Calculated properties

[DFT-PBEsol] trigonal IrC6N6H3 in P-31m: elastic Debye temperature = 420.1 K
[DFT (LDA)] CdPb3SSe3 in Amm2, Pm order (remark: doubtful: it includes the strain energy of another functional's geometry): energy relative to the Amm2 order = -10.03 meV/atom